First-principles data

r2SCAN gives Y(Sc) (13-fold site) in RuHfSc4 (space group P4/mmm, No. 123) (1 in 16) a substitution energy of 0.49 eV.
r2SCAN gives Cd(Cu) in CuNi3CaB (space group P6/mmm, No. 191) (1 in 6) a density of states within about 0.4 eV of the Fermi level of 0.367 states/eV per atom.
r2SCAN+rVV10 predicts that Pd(Au) (next to 2 In, 2 Sb and 2 Sn) in SnInAu4Sb2 (space group I4/mmm, No. 139) (1 in 16) (remark: doubtful) has a density of states within about 0.4 eV of the Fermi level of 0.454 states/eV per atom.
r2SCAN predicts that neutral v(Zr) (next to 5 Se and 1 Te) in a sheet of Zr2Se3Te (24-atom cell, from the pure elements) has a formation energy of 6.01 eV.
HSE06 gives the (010) Bi3ScS6 surface (space group P21/m, No. 11) (7.7 Å film) a calculated smallest direct gap of 2.039 eV.
optB86b-vdW predicts that neutral Se(Te) in CuTa4Te4Se4 (space group F-43m, No. 216) (52-atom cell) has a density of states within about 0.4 eV of the Fermi level of 0.699 states/eV per atom.
r2SCAN+D3(BJ) predicts that SrCu3 (space group C2/m) has a density of states within about 0.4 eV of the Fermi level of 0.429 states/eV per atom.
r2SCAN+D3(BJ) predicts that Sb(Pt) in sudovikovite (PtSe2) (1 in 9) has a lattice constant a of 3.727 Å, a lattice constant c of 5.440 Å, a mean distance from the doped site to its 6 nearest neighbours of 2.681 Å and a change in volume per atom of 3.211 %.
LDA gives Bi(Si) in Cu2SiS3 (space group Cmc21, No. 36) (1 in 6) (remark: doubtful: it includes the strain energy of another functional's geometry) a substitution energy of 2.31 eV.
TASK predicts that the (100) surface of K2PdTe2 (space group Immm) (10.0 Å film) has a calculated band gap of 0.00 eV.
HSE06 predicts that Ir(Ta) in orthorhombic TaLaO4 (1 in 4) has a calculated widest gap near the Fermi level of 1.945 eV, a calculated gap between filled and empty levels of 1.945 eV and a net spin moment of the cell of 2 μB.
PBEsol gives ScRh2Si2 (space group I4/mmm) a density of states within about 0.4 eV of the Fermi level of 0.431 states/eV per atom.